Measurements on Sr (Fm-3m) find a = 6.085 Å (α, fcc). Within revTPSS, face-centered cubic strontium is found to have a lattice constant a of 6.007 Å. Experiment gives SrTe (Fm-3m) a bulk modulus of 40 GPa. rock-salt SrTe (Fm-3m) was studied in revTPSS, where its bulk modulus equals 33 GPa. Within HSE06+D3, chromium tetraphosphide (C2/c, #15) is found to have a calculated band gap of 0.81 eV. Within CAM-B3LYP, Ba6BiB3S12 (P2_1/c, #14) (on the r2SCAN+rVV10 structure) is found to have a calculated band gap of 6.28 eV.